r2SCAN+rVV10 run on film of hexagonal molybdenum disulfide (0001) on lanthanum disilicate (011) finished: ideal work of separation (W_sep) = 0.343 J/m², shortest distance across the interface = 3.15 Å, interface dipole (ID) = 0.692 eV
r2SCAN+rVV10 run on Pnma TiB(210) on Pnma TiSi(001) finished: ideal work of separation (W_sep) = 3.69 J/m², shortest distance across the interface = 2.00 Å, Φ(TiB) − Φ(TiSi) = 0.341 eV
r2SCAN+rVV10 run on film of gadolinium niobate (110) on Ca4Bi2O(001) finished: ideal work of separation (W_sep) = 1.21 J/m², shortest distance across the interface = 2.29 Å, interface dipole (ID) = -1.99 eV
r2SCAN+rVV10 run on Pbam PbZrO3(001) on F-43m TiCoSb(100) finished: ideal work of separation (W_sep) = 1.88 J/m², shortest distance across the interface = 1.88 Å, interface dipole (ID) = -0.493 eV
r2SCAN+rVV10 run on film of vanadium(110) on calcium pyroniobate (110) (remark: this method failed a lab check: work of separation) finished: ideal work of separation (W_sep) = 2.24 J/m²
r2SCAN+rVV10 run on film of Cu2HgSiS4(010) on hexagonal zinc sulfide (10-10) [4H polytype] finished: ideal work of separation (W_sep) = 0.556 J/m², shortest distance across the interface = 2.28 Å, interface dipole (ID) = -0.306 eV
r2SCAN+rVV10 run on film of Ni3Sn4(001) on titanium carbide (100) finished: ideal work of separation (W_sep) = 1.77 J/m², shortest distance across the interface = 1.97 Å, Φ(Ni3Sn4) − Φ(TiC) = -0.201 eV
r2SCAN+rVV10 run on film of platinum(100) on cobalt aluminide (100), coincidence cell 3 finished: ideal work of separation (W_sep) = 6.75 J/m², shortest distance across the interface = 2.54 Å, Φ(Pt) − Φ(CoAl) = 1.76 eV
r2SCAN+rVV10 run on film of indium tantalate (11-1) on barium orthotitanate (001), coincidence cell 2 finished: ideal work of separation (W_sep) = 1.02 J/m², shortest distance across the interface = 1.98 Å, interface dipole (ID) = 2.52 eV
r2SCAN+rVV10 run on P63/mmc Ru(10-10) on P4/mmm NbRu(110), fit 4 finished: ideal work of separation (W_sep) = 5.68 J/m², shortest distance across the interface = 2.56 Å, Φ(Ru) − Φ(NbRu) = 0.362 eV
r2SCAN+rVV10 run on film of Ba4Sb2O(001) on tantalum(V) nitride (110) finished: ideal work of separation (W_sep) = 1.24 J/m², shortest distance across the interface = 2.73 Å, interface dipole (ID) = -0.913 eV
r2SCAN+rVV10 run on P-43m Cu3TaTe4(100) on Pm-3m ScF3(100) finished: ideal work of separation (W_sep) = 0.249 J/m², shortest distance across the interface = 2.22 Å, interface dipole (ID) = 0.0332 eV
r2SCAN+rVV10 run on Pnma YScO3(110) on P63mc ZnO(10-10) finished: ideal work of separation (W_sep) = 1.62 J/m², shortest distance across the interface = 1.96 Å, interface dipole (ID) = -0.873 eV
r2SCAN+rVV10 run on film of titanium dioxide (112) [I41/amd] on aluminum arsenide (110) finished: ideal work of separation (W_sep) = 0.897 J/m², shortest distance across the interface = 1.74 Å, interface dipole (ID) = -0.150 eV
r2SCAN+rVV10 run on P-6c2 BaTiSi3O9(11-20) on Ibam SiS2(100) finished: ideal work of separation (W_sep) = 0.336 J/m², shortest distance across the interface = 2.94 Å, interface dipole (ID) = 1.15 eV
r2SCAN+rVV10 run on Im-3m Na(110) on C2/m TaAs2(10-1) finished: ideal work of separation (W_sep) = 1.24 J/m², shortest distance across the interface = 2.85 Å, Φ(Na) − Φ(TaAs2) = -2.15 eV